Calculated properties

Within HSE12s, Th2NiSnN2As2 in P-4m2 is found to have a calculated bandgap of 0.00 eV.
tetragonal Al4 Co2 Ni1 Ru1 in P4/mmm, No. 123 (under biaxial strain of +2.4% in the (100) plane) was studied in r2SCAN meta-GGA, where its calculated bandgap equals 0.00 eV.